the aqueous equilibrium [Zn(H2O)6]²⁺ + Br⁻ ⇌ [ZnBr(H2O)5]⁺ + H2O / ωB97M-V/C-PCM//B3LYP-D4 with no outer waters (remark: the same calculation in ωB97M-V/SMD missed its lab check) / log10 K$_{assoc}$ at T = 25 °C 4.7
reaction [Ru(H$_{2}$O)$_{6}$]³⁺ + C$_{2}$H$_{3}$N$_{3}$ ⇌ [Ru(C$_{2}$H$_{3}$N$_{3}$)(H$_{2}$O)$_{5}$]³⁺ + H$_{2}$O in aqueous solution, ligand, in any protonation state: 1,2,3-triazole / PBE0-D3(BJ)/SMD//B3LYP-D4 with no outer waters (remark: the same calculation in ωB97M-V/SMD missed its lab check; the method's mean absolute error on like measurements is 8.8 log units) / log10 K$_{assoc}$ at T = 25 °C 10.0
ligand substitution [Ga(H$_{2}$PO$_{4}$)(H$_{2}$O)$_{5}$]²⁺ + H$_{2}$PO$_{4}$⁻ ⇄ [Ga(H$_{2}$PO$_{4}$)$_{2}$(H$_{2}$O)$_{4}$]⁺ + H$_{2}$O in aqueous medium, ligand, in any protonation state: phosphate / r2SCAN-D4/SMD//B3LYP-D4 with 12 explicit outer waters (remark: the same calculation in ωB97M-V/SMD missed its lab check; the method's mean absolute error on like measurements is 1.9 log units) / log10 K$_{assoc}$ at T = 25 °C -1.2
the aqueous equilibrium [Zn(H2O)6]²⁺ + C6H4O2²⁻ ⇌ [Zn(C6H4O2)(H2O)4] + 2 H2O, ligand, in any protonation state: catecholate / LC-ωPBE-D3(BJ)/SMD//B3LYP-D4 with no outer waters (remark: the same calculation in ωB97M-V/SMD missed its lab check; the method's mean absolute error on like measurements is 8.8 log units) / log10 K$_{assoc}$ at T = 25 °C 24.8
reaction [Cu(H$_{2}$O)$_{6}$]²⁺ + C$_{2}$O$_{4}$²⁻ ⇌ [Cu(C$_{2}$O$_{4}$)(H$_{2}$O)$_{4}$] + 2 H$_{2}$O in aqueous solution, ligand, in any protonation state: oxalate / LC-ωPBE-D3(BJ)/SMD//B3LYP-D4 with no outer waters (remark: the same calculation in ωB97M-V/SMD missed its lab check; the method's mean absolute error on like measurements is 8.8 log units) / log10 K$_{assoc}$ at T = 25 °C 19.5
aqueous 1:1 reaction of [Au(H$_{2}$O)$_{4}$]³⁺ with the SO$_{4}$²⁻ anion yielding [Au(HSO$_{4}$)(OH)(H$_{2}$O)$_{2}$]⁺ plus H$_{2}$O, ligand, in any protonation state: sulfate / DLPNO-CCSD(T)/CBS//B3LYP-D4 plus ωB97M-V/SMD solvation with no outer waters (remark: the same calculation in ωB97M-V/SMD missed its lab check; the method's mean absolute error on like measurements is 9.5 log units) / log10 K$_{assoc}$ at T = 25 °C 33.5
CH$_{4}$N$_{2}$S binding to [Zn(H$_{2}$O)$_{6}$]²⁺ in water (giving [Zn(CH$_{4}$N$_{2}$S)(H$_{2}$O)$_{5}$]²⁺ + H$_{2}$O), ligand, in any protonation state: thiourea / ωB97M-V/SMD//B3LYP-D4 with no outer waters (remark: this method missed its lab check; the method's mean absolute error on like measurements is 8.1 log units) / log10 K$_{assoc}$ at T = 25 °C -0.6 / standard Gibbs free energy change for the reaction at 25 °C 3.2 kJ/mol
the aqueous equilibrium [Y(H2O)8]³⁺ + H3SiO4⁻ ⇌ [Y(H3SiO4)(H2O)7]²⁺ + H2O, ligand, in any protonation state: silicate / PBE0-D3(BJ)/SMD//B3LYP-D4 with 12 explicit outer waters (remark: the same calculation in ωB97M-V/SMD missed its lab check; the method's mean absolute error on like measurements is 2.2 log units) / log10 K$_{assoc}$ at T = 25 °C 4.1
reaction [Fe(H$_{2}$O)$_{6}$]²⁺ + C$_{5}$H$_{7}$O$_{2}$⁻ ⇌ [Fe(C$_{5}$H$_{7}$O$_{2}$)(H$_{2}$O)$_{4}$]⁺ + 2 H$_{2}$O in aqueous solution, ligand, in any protonation state: acetylacetonate / r2SCAN-D4/SMD//B3LYP-D4 with no outer waters (remark: the same calculation in ωB97M-V/SMD missed its lab check; the method's mean absolute error on like measurements is 8.8 log units) / log10 K$_{assoc}$ at T = 25 °C 16.9
inner-sphere complex formation in water ([Mn(H$_{2}$O)$_{6}$]³⁺ + F⁻ ⇌ [MnF(H$_{2}$O)$_{5}$]²⁺ + H$_{2}$O) / ωB97M-V/C-PCM//B3LYP-D4 with no outer waters (remark: the same calculation in ωB97M-V/SMD missed its lab check) / log10 K$_{assoc}$ at T = 25 °C 36.4
aqueous equilibrium [CdCl3(H2O)3]⁻ + Cl⁻ ⇌ [CdCl4]²⁻ + 3 H2O / LC-ωPBE-D3(BJ)/SMD//B3LYP-D4 with no outer waters (remark: the same calculation in ωB97M-V/SMD missed its lab check; the method's mean absolute error on like measurements is 8.8 log units) / log10 K$_{assoc}$ at T = 25 °C 12.0
ligand substitution [Ni(H$_{2}$O)$_{6}$]²⁺ + H$_{3}$SiO$_{4}$⁻ ⇄ [Ni(H$_{3}$SiO$_{4}$)(H$_{2}$O)$_{5}$]⁺ + H$_{2}$O in aqueous medium, ligand, in any protonation state: silicate / PBE0-D3(BJ)/SMD//B3LYP-D4 with no outer waters (remark: the same calculation in ωB97M-V/SMD missed its lab check; the method's mean absolute error on like measurements is 8.8 log units) / log10 K$_{assoc}$ at T = 25 °C 10.8
displacement of 2 H$_{2}$O from [ScCl(H$_{2}$O)$_{7}$]²⁺ by Cl⁻ to yield [ScCl$_{2}$(H$_{2}$O)$_{5}$]⁺ in water / LC-ωPBE-D3(BJ)/SMD//B3LYP-D4 with no outer waters (remark: the same calculation in ωB97M-V/SMD missed its lab check; the method's mean absolute error on like measurements is 8.8 log units) / log10 K$_{assoc}$ at T = 25 °C 10.1
ligand substitution [Fe(H$_{2}$O)$_{6}$]³⁺ + C$_{2}$H$_{4}$NO$_{2}$⁻ → [Fe(C$_{2}$H$_{4}$NO$_{2}$)(H$_{2}$O)$_{4}$]²⁺ + 2 H$_{2}$O in water, ligand, in any protonation state: acetohydroxamate / r2SCAN-D4/SMD//B3LYP-D4 with no outer waters (remark: the same calculation in ωB97M-V/SMD missed its lab check; the method's mean absolute error on like measurements is 8.8 log units) / log10 K$_{assoc}$ at T = 25 °C 32.9
reaction [Mn(H$_{2}$O)$_{6}$]²⁺ + C$_{5}$H$_{7}$O$_{2}$⁻ ⇌ [Mn(C$_{5}$H$_{7}$O$_{2}$)(H$_{2}$O)$_{4}$]⁺ + 2 H$_{2}$O in aqueous solution, ligand, in any protonation state: acetylacetonate / ωB97M-V/C-PCM//B3LYP-D4 with no outer waters (remark: the same calculation in ωB97M-V/SMD missed its lab check) / log10 K$_{assoc}$ at T = 25 °C 18.2
NH$_{2}$OH binding to [Mg(H$_{2}$O)$_{6}$]²⁺ in water (giving [Mg(NH$_{2}$OH)(H$_{2}$O)$_{5}$]²⁺ + H$_{2}$O), ligand, in any protonation state: hydroxylamine / r2SCAN-D4/SMD//B3LYP-D4 with 12 explicit outer waters (remark: the same calculation in ωB97M-V/SMD missed its lab check; the method's mean absolute error on like measurements is 1.9 log units) / log10 K$_{assoc}$ at T = 25 °C 0.0
binding of C$_{2}$H$_{2}$O$_{2}$S²⁻ to [Cu(H$_{2}$O)$_{4}$]⁺ in water to give [Cu(C$_{2}$H$_{2}$O$_{2}$S)(H$_{2}$O)$_{2}$]⁻ and 2 H$_{2}$O, ligand, in any protonation state: thioglycolate / r2SCAN-D4/SMD//B3LYP-D4 with 12 explicit outer waters (remark: the same calculation in ωB97M-V/SMD missed its lab check; the method's mean absolute error on like measurements is 1.9 log units) / log10 K$_{assoc}$ at T = 25 °C 14.0
aqueous complexation of [Ru(H$_{2}$O)$_{6}$]³⁺ with the dianion C$_{3}$H$_{5}$NO$_{2}$S²⁻ yielding [Ru(C$_{3}$H$_{5}$NO$_{2}$S)(H$_{2}$O)$_{3}$]⁺ plus 3 H$_{2}$O, ligand, in any protonation state: L-cysteinate / LC-ωPBE-D3(BJ)/SMD//B3LYP-D4 with no outer waters (remark: the same calculation in ωB97M-V/SMD missed its lab check; the method's mean absolute error on like measurements is 8.8 log units) / log10 K$_{assoc}$ at T = 25 °C 62.9
ligand substitution [Al(C$_{2}$H$_{3}$O$_{2}$)$_{2}$(H$_{2}$O)$_{4}$]⁺ + C$_{2}$H$_{3}$O$_{2}$⁻ → [Al(C$_{2}$H$_{3}$O$_{2}$)$_{3}$(H$_{2}$O)$_{3}$] + H$_{2}$O in aqueous solution, ligand, in any protonation state: acetate / DLPNO-CCSD(T)/CBS//B3LYP-D4 plus ωB97M-V/SMD solvation with no outer waters (remark: the same calculation in ωB97M-V/SMD missed its lab check; the method's mean absolute error on like measurements is 9.5 log units) / log10 K$_{assoc}$ at T = 25 °C 9.4
reaction [Cd(H$_{2}$O)$_{7}$]²⁺ + C$_{2}$H$_{4}$NO$_{2}$⁻ ⇌ [Cd(C$_{2}$H$_{4}$NO$_{2}$)(H$_{2}$O)$_{4}$]⁺ + 3 H$_{2}$O in aqueous solution, ligand, in any protonation state: glycinate / PBE0-D3(BJ)/SMD//B3LYP-D4 with 12 explicit outer waters (remark: the same calculation in ωB97M-V/SMD missed its lab check; the method's mean absolute error on like measurements is 2.2 log units) / log10 K$_{assoc}$ at T = 25 °C 9.8
the aqueous equilibrium [In(NH2OH)(H2O)5]³⁺ + NH2OH ⇌ [In(NH2OH)2(H2O)4]³⁺ + H2O, ligand, in any protonation state: hydroxylamine / PBE0-D3(BJ)/SMD//B3LYP-D4 with 12 explicit outer waters (remark: the same calculation in ωB97M-V/SMD missed its lab check; the method's mean absolute error on like measurements is 2.2 log units) / log10 K$_{assoc}$ at T = 25 °C 1.9
reaction [Cu(H$_{2}$O)$_{4}$]⁺ + CHN$_{4}$⁻ ⇌ [Cu(CHN$_{4}$)(H$_{2}$O)$_{2}$] + 2 H$_{2}$O in aqueous solution, ligand, in any protonation state: tetrazolate / DLPNO-CCSD(T)/CBS//B3LYP-D4 plus ωB97M-V/SMD solvation with no outer waters (remark: the same calculation in ωB97M-V/SMD missed its lab check; the method's mean absolute error on like measurements is 9.5 log units; a structure keeps a stray imaginary mode) / log10 K$_{assoc}$ at T = 25 °C 11.5
reaction [Y(HO$_{2}$)$_{2}$(H$_{2}$O)$_{5}$]⁺ + HO$_{2}$⁻ ⇌ [Y(HO$_{2}$)$_{3}$(H$_{2}$O)$_{3}$] + 2 H$_{2}$O in aqueous solution, ligand, in any protonation state: peroxide / PBE0-D3(BJ)/SMD//B3LYP-D4 with 12 explicit outer waters (remark: the same calculation in ωB97M-V/SMD missed its lab check; the method's mean absolute error on like measurements is 2.2 log units) / log10 K$_{assoc}$ at T = 25 °C 5.9
the aqueous equilibrium [Bi(H2O)8]³⁺ + C5H7O2⁻ ⇌ [Bi(C5H7O2)(H2O)6]²⁺ + 2 H2O, ligand, in any protonation state: acetylacetonate / ωB97M-V/SMD//B3LYP-D4 with no outer waters (remark: this method missed its lab check; the method's mean absolute error on like measurements is 8.1 log units) / log10 K$_{assoc}$ at T = 25 °C 18.5 / standard Gibbs free energy change for the reaction at 25 °C -105.5 kJ/mol
[Ru(H$_{2}$O)$_{6}$]³⁺ + NCS⁻ ⇌ [Ru(NCS)(H$_{2}$O)$_{5}$]²⁺ + H$_{2}$O in water, ligand, in any protonation state: thiocyanate / PBE0-D3(BJ)/SMD//B3LYP-D4 with 12 explicit outer waters (remark: the same calculation in ωB97M-V/SMD missed its lab check; the method's mean absolute error on like measurements is 2.2 log units) / log10 K$_{assoc}$ at T = 25 °C 6.2
[In(C$_{2}$H$_{7}$NO)(H$_{2}$O)$_{4}$]³⁺(aq) + C$_{2}$H$_{7}$NO(aq) ⇌ [In(C$_{2}$H$_{7}$NO)$_{2}$(H$_{2}$O)$_{2}$]³⁺(aq) + 2 H$_{2}$O, ligand, in any protonation state: ethanolamine / ωB97M-V/SMD//B3LYP-D4 with 12 explicit outer waters plus a DLPNO-CCSD(T) correction found without them (remark: the same calculation in ωB97M-V/SMD missed its lab check; the method's mean absolute error on like measurements is 2.3 log units; a structure keeps a stray imaginary mode) / log10 K$_{assoc}$ at T = 25 °C 4.2
the aqueous equilibrium [Pb(H2O)6]²⁺ + C2H2N3⁻ ⇌ [Pb(C2H2N3)(H2O)3]⁺ + 3 H2O, ligand, in any protonation state: 1,2,4-triazole / r2SCAN-D4/SMD//B3LYP-D4 with no outer waters (remark: the same calculation in ωB97M-V/SMD missed its lab check; the method's mean absolute error on like measurements is 8.8 log units) / log10 K$_{assoc}$ at T = 25 °C 9.5
C$_{3}$H$_{4}$N$_{2}$ binding to [Ni(H$_{2}$O)$_{6}$]²⁺ in water (giving [Ni(C$_{3}$H$_{4}$N$_{2}$)(H$_{2}$O)$_{5}$]²⁺ + H$_{2}$O), ligand, in any protonation state: pyrazole / r2SCAN-D4/SMD//B3LYP-D4 with 12 explicit outer waters (remark: the same calculation in ωB97M-V/SMD missed its lab check; the method's mean absolute error on like measurements is 1.9 log units) / log10 K$_{assoc}$ at T = 25 °C 5.4
the aqueous equilibrium [Zn(H2O)6]²⁺ + C6H5N3 ⇌ [Zn(C6H5N3)(H2O)5]²⁺ + H2O, ligand, in any protonation state: benzotriazole / ωB97M-V/SMD//B3LYP-D4 with 12 explicit outer waters (remark: this method missed its lab check; the method's mean absolute error on like measurements is 1.8 log units) / log10 K$_{assoc}$ at T = 25 °C -0.1 / standard Gibbs free energy change for the reaction at 25 °C 0.8 kJ/mol
aqueous complex formation ([Sn(H$_{2}$O)$_{5}$]^2+ + C$_{6}$H$_{5}$N$_{3}$ = [Sn(C$_{6}$H$_{5}$N$_{3}$)(H$_{2}$O)$_{3}$]^2+ + 2 H$_{2}$O), ligand, in any protonation state: benzotriazole / LC-ωPBE-D3(BJ)/SMD//B3LYP-D4 with no outer waters (remark: the same calculation in ωB97M-V/SMD missed its lab check; the method's mean absolute error on like measurements is 8.8 log units) / log10 K$_{assoc}$ at T = 25 °C 1.4
complexation equilibrium [NiCl$_{3}$(H$_{2}$O)$_{3}$]⁻(aq) + Cl⁻(aq) ⇌ [NiCl$_{4}$(H$_{2}$O)$_{2}$]²⁻(aq) + H$_{2}$O / LC-ωPBE-D3(BJ)/SMD//B3LYP-D4 with no outer waters (remark: the same calculation in ωB97M-V/SMD missed its lab check; the method's mean absolute error on like measurements is 8.8 log units; a species may have a lower form) / log10 K$_{assoc}$ at T = 25 °C -0.8
reaction [Zn(H$_{2}$O)$_{6}$]²⁺ + C$_{3}$H$_{2}$O$_{4}$²⁻ ⇌ [Zn(C$_{3}$H$_{2}$O$_{4}$)(H$_{2}$O)$_{4}$] + 2 H$_{2}$O in aqueous solution, ligand, in any protonation state: malonate / r2SCAN-D4/SMD//B3LYP-D4 with no outer waters (remark: the same calculation in ωB97M-V/SMD missed its lab check; the method's mean absolute error on like measurements is 8.8 log units) / log10 K$_{assoc}$ at T = 25 °C 13.3